Simulation summary

At the rev-vdW-DF2 level, GaCl3 adsorbed on bare NiAl(110) (coverage 1.08 per nm², intact) (remark: at best metastable, as a reacted form is lower in r2SCAN+rVV10) shows a shortest Ga(adsorbate)-Ni(surface) bond length of 2.30 Å.